With transition-state theory on rev-vdW-DF2//r2SCAN+rVV10, we obtain for the reaction N-H* + PCl3 → N-PCl2* + HCl on amorphous Si₂N₂O functionalized with NH₂ at 1.7/nm², OH at 3.4/nm² and NH at 3.4/nm² (in-plane cell area 1.18 nm², pressure of the gas 10 Pa) (remark: this method missed its lab check on sticking probabilities; its edge-sharing tetrahedra may be unusually reactive; one patch of a glass that a learned potential made; the saddle covers only part of the step; the slab has a lower form) an Arrhenius parameter Ea for the rate constant from the adsorbed state at 250 °C of 0.89 eV, a log10 of the first-order rate constant for reaction of the adsorbed species, in s⁻¹, at 250 °C of 2.5 and a log10 γ (γ = reaction probability per collision) at 250 °C of -9.8.